Simulation summary

According to ωB97X-D3(BJ), the gas-phase ligand exchange Rh(Me-amd)(CO)2 + Al(CH3)3 → Rh(CH3)(CO)2 + Al(Me-amd)(CH3)2 (Me-amd: N,N'-dimethylacetamidinate) has a Rh-N distance (reacting bond in the first reactant) of 2.07 Å, a Rh-N Mayer bond order (reacting bond in the first reactant) of 0.93, a Hirshfeld charge on the Rh in the first reactant of 0.22 e, a Al-C distance (reacting bond in the second reactant) of 1.96 Å, a Al-C Mayer bond order (reacting bond in the second reactant) of 1.05 and a Hirshfeld charge on the Al in the second reactant of 0.59 e. According to ωB97M-V/SMD//B3LYP-D4, NH3-assisted hydrolysis of the Si–O bond in the SiO2 cluster model Si(OSiH3)3-OH in aqueous solution (3 further explicit waters, etchant at 1 mol/L, an alternative to the lowest path found, associative path) (remark: this method missed its lab check) has a Gibbs energy barrier at 25 °C (largest rise from the reactants or any minimum reached first) of 62.3 kJ/mol. At the HSE06 ΔSCF on r²SCAN geometries level, C at the As position complexed with Si at the Ga position in zinc-blende gallium(III) arsenide (charge 0, atom: Si with 1 C at 1.90 Å and 3 As at 2.45 Å, part of the defect) (remark: such values missed their lab check; one k-point can split like atoms by about 0.3 eV; the frozen core may make Si's shifts 10 to 20% too large) shows a core-level Si 2p binding-energy shift (relative to Si on Ga's site at charge +1) of -0.18 eV. According to rev-vdW-DF2//r²SCAN+rVV10, the reaction Mg(SCH3)2* → Mg vacancy + Mg(SCH3)2(g) at a top Mg atom (originally bonded to 5 F) on MgF2 surface with (110) orientation (1.58 nm² cell) (remark: not checked against measurements; a state may be metastable) has a desorption energy of the etch product of 4.02 eV. According to optB88-vdW//rev-vdW-DF2, the reaction Zn(C2H5)2Cl* + WO2Cl* → WO2(C2H5)Cl* + Zn(C2H5)Cl* on W(110) (remark: the same calculation in rev-vdW-DF2 missed its lab check; a bond is so stretched that an adsorbate may be little more than its pieces; the barrier may be far too high, as the path may not begin at the reactant's lowest pose; the path may not begin at the reactant's pose; only an estimate, as no saddle converged; a reactant or product has no intact minimum) has an activation barrier from the separately adsorbed reactants of 0.27 eV. At the HSE06 level, N at the O position complexed with a missing Sc atom in C-type scandium(III) oxide (in its lowest form at each charge) (remark: the supercell may bias an open shell's anisotropy; not checked against measurements) shows a transition level above the valence band top at a hydrostatic volume change of -1.5% (+2/+1) of 2.227 eV, a transition level above the valence band top at a hydrostatic volume change of +1.5% (+2/+1) of 2.343 eV, a transition level above the valence band top at -2% biaxial strain in the (001) plane in the most favourable orientation (+2/+1) of 2.074 eV, a transition level above the valence band top at +2% biaxial strain in the (001) plane in the most favourable orientation (+2/+1) of 2.269 eV, a transition level above the valence band top at -1% strain under uniaxial stress along [110] in the most favourable orientation (+2/+1) of 2.237 eV and a transition level above the valence band top at +1% strain under uniaxial stress along [110] in the most favourable orientation (+2/+1) of 2.293 eV. According to ωB97X-D3(BJ), the gas-phase ligand-exchange reaction MoHCl4 + AlH3 → MoH2Cl3 + AlH2Cl has a Mo-Cl distance (reacting bond in the first reactant) of 2.26 Å, a Mo-Cl Mayer bond order (reacting bond in the first reactant) of 1.12, a Hirshfeld charge on the Mo in the first reactant of 0.61 e, a Al-H distance (reacting bond in the second reactant) of 1.59 Å, a Al-H Mayer bond order (reacting bond in the second reactant) of 0.95 and a Hirshfeld charge on the Al in the second reactant of 0.49 e. According to rev-vdW-DF2, Au4 adsorbed on single-layer 1T-SnS2 (lowest form found, unreacted with the surface) (remark: the same calculation in r2SCAN+rVV10 missed its lab check) has an energy per atom relative to the bulk metal of 1.18 eV, a binding energy per atom against free atoms (positive if bound) of 2.19 eV and an energy to split into adsorbed clusters of 2 and 2 atoms of 1.25 eV. At the r²SCAN on HSE06 geometries level, Cl on O's site next to interstitial O in monoclinic ZrO2 [P21/c] (charge -2, spin 1/2, on the O site with 3 Zr at a mean 2.09 Å, about C1 symmetry, nucleus: Zr with 7 O at 2.06 to 2.28 Å, 3.15 Å from the atom with the most spin) (remark: hardly checked against measurements for such a metal; much of the isotropic part may be the PAW potential's error; the isotropic part is numerically unsure by about 3 MHz; the orbital term is left out, and may be large; the isotropic part lacks core polarization; in a test radical the isotropic part was over 25% off the all-electron value) shows an isotropic ⁹¹Zr hyperfine coupling a of 26.9 MHz. At the r²SCAN+rVV10 on rev-vdW-DF2 geometries level, an ordered monolayer of the alkyne C6H10 (Si-H* + R-C≡CH → Si-CH=CHR*, R = butyl) on Si(110), with one H on each top Si atom (4.79 molecules per nm², 2 per cell) (remark: this kind of calculation missed its lab check; such changes were mostly too negative) shows a change in work function on coating (the step in the vacuum level, with no band bending) of -1.12 eV. According to r2SCAN, (V_O + H) near the interface of amorphous Al2O3 with overlying orthorhombic Hf0.5Zr0.5O2(100) (0.0 Å into the amorphous Al2O3 from interface 1) (remark: one site in one model; a lower structure may be missing; the passivant doesn't stay bonded at the defect; binding against interstitial H probably comes from the glass's unlike sites, not an attraction; its depth differs with its charge; not checked against measurements) has a binding energy (positive if bound) relative to interstitial H 6.5 Å into the orthorhombic Hf0.5Zr0.5O2 (Fermi level at mid-gap of orthorhombic Hf0.5Zr0.5O2) of 0.80 eV. At the rev-vdW-DF2 level, Ni(CH2CHCH2)2 adsorbate on delta-Ni2Si(100) indexed with b < a < c, Ni termination, precovered with N(CH3)2 at 2.9 nm⁻² (1.05 nm² cell) (remark: the layer rearranges into a higher form than its reference, and a lower one may exist; an adsorbed state may be short-lived) shows a shortest bond from adsorbate Ni to surface Si of 2.27 Å, a shortest bond from adsorbate Ni to surface Ni of 2.49 Å, a shortest bond from adsorbate C to surface Ni of 2.02 Å, a shortest bond from adsorbate H to surface Ni of 1.82 Å, a Ni-C bond length within the adsorbate of 2.08 Å and a longest C-C bond length within the adsorbate of 1.47 Å. At the HSE06 + a hydrogenic model with r²SCAN's band mass level, Br at the Se position in rock-salt lead(II) selenide (remark: spin-orbit coupling matters here, and is left out; this method missed its lab check) shows a transition level above valence band (+1/0) of 0.72 eV and a transition level below conduction band (+1/0) of 0.00 eV. According to r2SCAN, an O atom (bonded to 4 In; 2.92 Å from the defect) at an O vacancy (charge 0; the missing O was bonded to 3 In and 1 Zn; nearest metals In at 2.1 Å, Zn at 2.1 Å, In at 2.1 Å, In at 2.4 Å and In at 3.8 Å) in amorphous indium zinc oxide with an atomic In:Zn ratio of 5:1 (remark: not checked against measurements; a learned potential made the glass; it may ionize in a larger cell; with the core hole its sign may differ) has an initial-state O 1s binding-energy shift (relative to its element's mean in the defect-free film) of 0.43 eV and an initial-state O 1s binding-energy shift (relative to the same atom without the defect) of 0.11 eV. According to rev-vdW-DF2, the reaction AlH(CH3)2* → AlH(CH3)* + CH3* on Al/Sc-terminated Al3Sc(111) precovered with 4.3 N(CH3)2 per nm² (1.16 nm² cell) (remark: this method puts whole depositions too far uphill; the layer rearranges into a higher form than its reference, and a lower one may exist) has a reaction energy (each species adsorbed separately) of -0.07 eV. At the r²SCAN+rVV10 level, a bilayer of ZrSSe (S-Zr-Se from the bottom) sliding from AbC AbC to AbC BcA stacking (sites lettered from the bottom, anions in capitals) shows a lattice constant (fixed at the lone layer's) of 3.733 Å. According to rev-vdW-DF2 with spin-orbit coupling, an AbbA CbbC Ga2SSe homobilayer of GaSe-type layers, sequence Se-Ga-Ga-S / S-Ga-Ga-Se from the bottom up (sites lettered from the bottom, anions in capitals) (remark: not checked against measurements) has a computed band gap of 1.62 eV. At the HSE06-D3(BJ)//r²SCAN+rVV10 with a ωB97M-V cluster correction level, the reaction O-GaEt2* + H2 → O-GaHEt* + C2H6 (co-reactant's ligand exchange; following O-H* + GaEt3 → O-GaEt2* + C2H6; the grafted Ga is bonded to one O and one OH of the surface) on OH-terminated α-cristobalite SiO2(101) with 4.9 OH nm⁻² as single silanols (1.63 nm² cell) (remark: not checked against measurements) shows an adsorption energy before reaction (negative if bound) of -0.08 eV, a reaction energy (from the separated reactants to the separated products) of -0.42 eV, a reaction energy (from the separated reactants to the adsorbed products, before desorption) of -0.69 eV and a desorption energy of the gaseous product of 0.27 eV. According to optB88-vdW//rev-vdW-DF2, SiH2I adsorbed on Si-terminated tetragonal MoSi2(112) precovered with 2.4 (CH3)3CN per nm² (1.65 nm² cell) (remark: the same calculation in rev-vdW-DF2 missed its lab check on clean surfaces) has a formation energy (against SiH4(g), HI(g) and H2(g)) of -1.48 eV. According to HSE06, H interstitial near the amorphous Y2O3/amorphous SiO2 interface (5.6 Å into the amorphous Y2O3 from interface 2, bonded to 1 O + 1 Y at charge +1, bonded to 4 Y at charge -2) (remark: one site in one model; the H stays a proton, with its electrons on the stack's own atoms; this method missed its lab check) has an isotropic Y-89 hyperfine coupling of the atom with the most spin (charge state 0) of -57.5 MHz. According to RPBE ΔSCF on r²SCAN+rVV10 geometries, a surface Pd atom (bonded to 9 Pd, and to Si of the adsorbate; 0.1 Å above the adsorbate-free surface's top heavy atom; Pd-Pd 2.70 to 2.85 Å, Pd-adsorbate Si 2.25 Å) beside reacted SiH2Cl2 (split into Cl2Si (on Pd) and 2 × H (on Pd)) on bare Pd(111) slab (coverage 0.95 per nm²) (remark: its lab check passed, but had no case like this; other products may be lower) has a core-level Pd 3d5/2 binding energy (from the Fermi level, calibrated to one measured line) of 335.80 eV and a core-level Pd 3d5/2 binding-energy shift (relative to the substrate's own line) of 0.72 eV. At the r²SCAN with a full core hole level, an O atom (neighbours Zn at 2.07 Å (which has 4 O), In at 2.12 Å (4 O), In at 2.17 Å (6 O), In at 2.24 Å (6 O)) in amorphous indium zinc oxide with an atomic In:Zn ratio of 2:1 (defect-free, quenched sample 1, 1 eV broadening, energy scale calibrated to ZnO's measured peak) (remark: such values missed their lab check; a learned potential made the glass) shows an onset of the O K-edge absorption (where the cross-section reaches 0.25 Mb) of 531.74 eV, a centroid of the O K-edge absorption (over 528 to 548 eV) of 538.23 eV, a peak energy of the O K-edge absorption (1st of 3 peaks) of 534.3 eV, a peak energy of the O K-edge absorption (2nd of 3 peaks) of 537.8 eV and a peak energy of the O K-edge absorption (3rd of 3 peaks) of 544.3 eV. At the r²SCAN on r²SCAN+rVV10 geometries level, the reaction Ta-O + H2S → Ta-SH + H-O of one molecule with one Ta-O bond in Ta2O5 in non-crystalline form (at one 1.84 Å bond picked for a low transition state, with the attacked Ta bonded to 6 O, and the leaving O to 2 Ta at an angle of 141° to the bond) (remark: the same calculation in r2SCAN+rVV10 missed its lab check on reaction energies; a learned potential made the glass; other bonds change too; the search is unsure in glasses with a metal; the attacked bond doesn't fully break) shows a reaction energy (from the free gas and the empty glass, negative if favourable) of 0.96 eV. According to r²SCAN+rVV10//rev-vdW-DF2, Ru(CO)2 adsorbed on Ru/Si-terminated CsCl-type RuSi(110) precovered with 8.2 SiCl per nm² (0.97 nm² cell) (remark: the same calculation in rev-vdW-DF2 missed its lab check on clean surfaces; the surface itself rearranges; the layer rearranges into a higher form than its reference, and a lower one may exist; the layer has a lower arrangement that the search missed; the search may have missed a lower arrangement of the layer; the layer is metastable) has a formation energy (against Ru(s), CH4(g), H2O(g) and H2(g)) of 4.39 eV and a change in adsorption energy from the clean surface (positive if weaker) of 0.92 eV.